DFT results

compound & system & functional & remark & result \\
\hline
otherwise H-covered Si(110) & those unreacted Si-H bonds that were held in place (8 per cell) around the step Ga(CH3)3(g) → Ga(CH3)2* + CH3* (at two bonded surface atoms (bare Si and bare Si)), 1.3 nm² cell & finite-field PBEsol & not checked against measurements; each bond is taken as a local mode & combined infrared band strength of their stretches prior to the step, for polarisation normal to the surface 61 km/mol \\
OH-terminated α-cristobalite SiO$_2$(101) with 4.9 single Si-OH groups per nm² & those unreacted O-H bonds that were held in place (4 per cell) around the step O-HfCl3* + NH3 → O-HfCl2(NH2)* + HCl (earlier: HfCl4 binds at O-H and loses Cl as HCl), in-plane cell area of 1.6 nm² & finite-field PBEsol & not checked against measurements; another conformer than in r2SCAN+rVV10; the product may have lower forms; each bond is taken as a local mode & total IR int. of their str. modes (after step, out-of-plane E-field) 105 km/mol \\
hydroxylated monoclinic HfO$_2$($\bar{1}$11) with terminal and bridging OH densities of 2.3 and 2.3 nm⁻² respectively & those unreacted O-H bonds that were held in place (3 per cell) around the step OH* + EtSH → SEt* + H2O, in-plane cell area of 1.3 nm² & finite-field PBEsol & not checked against measurements; the product may have lower forms; each bond is taken as a local mode & total IR int. of their str. modes (after step, out-of-plane E-field) 40 km/mol \\